DFT results

SrCu2GaF8 (space group No. 2) by r²SCAN+U => worst-axis ρ0λ 495 ×10⁻¹⁶ Ω m², current spin polarisation P -100 %
HfTaTe4 (space group No. 12) by r²SCAN+rVV10 => V/N 28.8 Å³ per atom